With DFT (PBEsol), we obtain for a neutral vacant oxygen site (VO) (site 1 of 4) in TiHfO4 [P21, #4] (24-atom cell) a mean outward shift of the defect site's first shell of neighbours of 0.029 Å and a largest shift of a host atom of 0.140 Å.
With DFT (PBE), we obtain for a neutral vacant nitrogen site (VN) in MoN [P63/mmc, #194] (32-atom cell) a mean outward shift of the defect site's first shell of neighbours of -0.002 Å and a largest shift of a host atom of 0.063 Å.
With DFT (PBE), we obtain for a neutral vacant lithium site (VLi) (3-fold site) in BiNbLi2O6 [R3, #146] (40-atom cell) a mean outward shift of the defect site's first shell of neighbours of 0.179 Å and a largest shift of a host atom of 0.234 Å.
With DFT (PBEsol), we obtain for a neutral gallium-on-indium antisite (GaIn) (site 5 of 5) in GaIn5As5Sb [P3m1, #156] (48-atom cell) a mean outward shift of the defect site's first shell of neighbours of -0.127 Å and a largest shift of a host atom of 0.145 Å.
Calculations on a neutral Nb vacancy in Li2TaNbO6 [R3] (40-atom cell) with DFT (PBE) yield a mean outward shift of the defect site's first shell of neighbours of 0.291 Å and a largest shift of a host atom of 0.826 Å.
With DFT (PBEsol), we obtain for a neutral O vacancy (next to 2 H) in szomolnokite (H2FeSO5) [C2/c] (36-atom cell) (remark: not the ground state) a mean outward shift of the defect site's first shell of neighbours of -0.744 Å and a largest shift of a host atom of 0.810 Å.
With DFT (PBE), we obtain for a neutral B-on-Ni antisite in YNi2B2C [I4/mmm] (30-atom cell) a mean outward shift of the defect site's first shell of neighbours of -0.157 Å and a largest shift of a host atom of 0.173 Å.
Calculations on a neutral Ge vacancy in GeSi11 [P-4m2] (48-atom cell) with DFT (PBE) yield a mean outward shift of the defect site's first shell of neighbours of -0.182 Å and a largest shift of a host atom of 0.195 Å.
With DFT (PBE), we obtain for a neutral C vacancy in CSi3 [Fmm2] (32-atom cell) a mean outward shift of the defect site's first shell of neighbours of -0.161 Å and a largest shift of a host atom of 1.370 Å.
Calculations on a neutral silicon-on-tin antisite (SiSn) in SnSi2C3 [P3m1, #156] (54-atom cell) with DFT (PBEsol) yield a mean outward shift of the defect site's first shell of neighbours of -0.187 Å and a largest shift of a host atom of 0.205 Å.
Calculations on a neutral vacant silicon site (VSi) in ScLaSi2O7 [C2, #5] (33-atom cell) with r2SCAN meta-GGA yield a mean outward shift of the defect site's first shell of neighbours of -0.156 Å and a largest shift of a host atom of 1.321 Å.
With DFT (PBEsol), we obtain for a neutral vacant zinc site (VZn) (next to 2 Se and 2 Te) in Zn3SeTe2 [I-4m2, #119] (30-atom cell) a mean outward shift of the defect site's first shell of neighbours of -0.151 Å and a largest shift of a host atom of 0.260 Å.